Computed values

Compound  Case  Functional  Remark  Quadrupole coupling constant e²qQ/h of ⁷⁵As [MHz]
zinc blende gallium monoarsenide  (Ga_As + V_As) complex, charge 0, spin 1/2, about C1 symmetry, nucleus: As with 4 Ga at 2.45 to 2.47 Å, 4.21 Å from the atom with the most spin  PBEsol on HSE06 geometries  the sign means little, as η is near 1  14.3